First-principles data

- amorphous InGaZnO4 of low density (4.75 g/cm³), Zn atom (bonded to 4 O; 3.47 Å from the defect) at interstitial H (charge -1; as H on metal; nearest metals Zn at 1.7 Å, In at 1.9 Å, In at 3.4 Å, Zn at 3.5 Å and Ga at 3.5 Å): r2SCAN (remark: not checked against measurements; a learned potential made the glass; usually not the lowest form at this charge; includes a lasting rearrangement of the glass; without the cell's charged background, about 0.2 eV higher per unit of positive charge; with the core hole its sign may differ) initial-state Zn 1s core-level binding energy shift relative to the Zn average in the defect-free film -0.86 eV, Zn 1s binding energy shift without final-state effects, relative to the same atom in the absence of the defect -0.20 eV